Simulation summary

Formula  Space group  Functional  Result
monoclinic In2IrCa8  C2/m, No. 12  r²SCAN  ε_2 at 3 eV excluding the intraband (Drude) term 6.3; ε_2 at 5 eV excluding the intraband (Drude) term 3.8
Sc2Rh3Zn  P-3m1  r²SCAN  ε_2 at 3 eV excluding the intraband (Drude) term 10; ε_2 at 5 eV excluding the intraband (Drude) term 14
Ni5PtAl6  Cmmm  r²SCAN  ε_2 at 0.5 eV excluding the intraband (Drude) term 41; ε_2 at 0.75 eV excluding the intraband (Drude) term 10; ε_2 at 1 eV excluding the intraband (Drude) term 4.4; ε_2 at 1.25 eV excluding the intraband (Drude) term 4.5; ε_2 at 1.5 eV excluding the intraband (Drude) term 4.7; ε_2 at 2 eV excluding the intraband (Drude) term 7.2
tetragonal Ir5TiY4  P4/mmm, No. 123  r²SCAN  ε_2 at 0.5 eV excluding the intraband (Drude) term 94; ε_2 at 0.75 eV excluding the intraband (Drude) term 81; ε_2 at 1 eV excluding the intraband (Drude) term 53; ε_2 at 1.25 eV excluding the intraband (Drude) term 34; ε_2 at 1.5 eV excluding the intraband (Drude) term 23; ε_2 at 2 eV excluding the intraband (Drude) term 14
tetragonal CrLaC  P4/nmm, No. 129  r2SCAN+rVV10  ε_2 at 0.5 eV excluding the intraband (Drude) term 29; ε_2 at 0.75 eV excluding the intraband (Drude) term 25; ε_2 at 1 eV excluding the intraband (Drude) term 22; ε_2 at 1.25 eV excluding the intraband (Drude) term 19; ε_2 at 1.5 eV excluding the intraband (Drude) term 17; ε_2 at 2 eV excluding the intraband (Drude) term 17
cubic PdIrTiHf  F-43m, No. 216  r²SCAN  ε_2 at 0.5 eV excluding the intraband (Drude) term 78; ε_2 at 0.75 eV excluding the intraband (Drude) term 64; ε_2 at 1 eV excluding the intraband (Drude) term 50; ε_2 at 1.25 eV excluding the intraband (Drude) term 22; ε_2 at 1.5 eV excluding the intraband (Drude) term 14; ε_2 at 2 eV excluding the intraband (Drude) term 9.7
hexagonal ReAcH9  P63/mmc, No. 194  r²SCAN  ε_2 at 3 eV excluding the intraband (Drude) term 2.1; ε_2 at 5 eV excluding the intraband (Drude) term 1.8
trigonal Nb10Si7  P-31m, No. 162  r²SCAN  ε_2 at 0.5 eV excluding the intraband (Drude) term 72; ε_2 at 0.75 eV excluding the intraband (Drude) term 58; ε_2 at 1 eV excluding the intraband (Drude) term 42; ε_2 at 1.25 eV excluding the intraband (Drude) term 36; ε_2 at 1.5 eV excluding the intraband (Drude) term 31; ε_2 at 2 eV excluding the intraband (Drude) term 22
tetragonal RhMo4Nb5  P4/mmm, No. 123  r²SCAN  ε_2 at 0.5 eV excluding the intraband (Drude) term 151; ε_2 at 0.75 eV excluding the intraband (Drude) term 77; ε_2 at 1 eV excluding the intraband (Drude) term 60; ε_2 at 1.25 eV excluding the intraband (Drude) term 50; ε_2 at 1.5 eV excluding the intraband (Drude) term 44; ε_2 at 2 eV excluding the intraband (Drude) term 26
orthorhombic CuScY  Pnma, No. 62  r²SCAN  ε_2 at 0.5 eV excluding the intraband (Drude) term 49; ε_2 at 0.75 eV excluding the intraband (Drude) term 35; ε_2 at 1 eV excluding the intraband (Drude) term 31; ε_2 at 1.25 eV excluding the intraband (Drude) term 28; ε_2 at 1.5 eV excluding the intraband (Drude) term 27; ε_2 at 2 eV excluding the intraband (Drude) term 16
orthorhombic InIr2Ba2  Immm, No. 71  r²SCAN  ε_2 at 0.5 eV excluding the intraband (Drude) term 25; ε_2 at 0.75 eV excluding the intraband (Drude) term 23; ε_2 at 1 eV excluding the intraband (Drude) term 25; ε_2 at 1.25 eV excluding the intraband (Drude) term 21; ε_2 at 1.5 eV excluding the intraband (Drude) term 15; ε_2 at 2 eV excluding the intraband (Drude) term 16
orthorhombic PdNi3Zr4  Pmm2, No. 25  r²SCAN  ε_2 at 0.5 eV excluding the intraband (Drude) term 67; ε_2 at 0.75 eV excluding the intraband (Drude) term 56; ε_2 at 1 eV excluding the intraband (Drude) term 44; ε_2 at 1.25 eV excluding the intraband (Drude) term 34; ε_2 at 1.5 eV excluding the intraband (Drude) term 25; ε_2 at 2 eV excluding the intraband (Drude) term 19